Simulation summary

Task: estimate the r²SCAN result for GaInZn₃O₆ (R3m, No. 160).
Answer: magnetic moment per atom 0.00 μ_B/atom

Task: estimate the HSE result for CuGeSiP₃ (Cm, No. 8).
Answer: magnetic moment per atom 0.00 μ_B/atom

Q: What does r²SCAN give for ScMg2Sn (P4/mmm)?
A: The magnetic moment per atom is 0.00 μ_B/atom.

Q: What does r²SCAN give for Al₂ScCON (R3̄m, No. 166)?
A: The magnetic moment per atom is 0.00 μ_B/atom.